Compound  Case  Theory  Remark  Total intrinsic atomic orbital charge on the outer waters [e]
[Ta(C₂O₄)₃(H₂O)₂]⁻ anion in water  dodecahedral, singlet, ligand bound by 6 carboxyl O; ligand, in any protonation state: oxalate  ωB97M-V/SMD//B3LYP-D4 with 12 explicit outer waters  a species may have a lower form  0.14
[TeO₂(H₃SiO₄)(OH)₃]²⁻ anion in water  octahedral, singlet, ligand bound by 1 O, protonated at O ×3; ligand, in any protonation state: silicate  ωB97M-V/SMD//B3LYP-D4 with 12 explicit outer waters  -  -0.43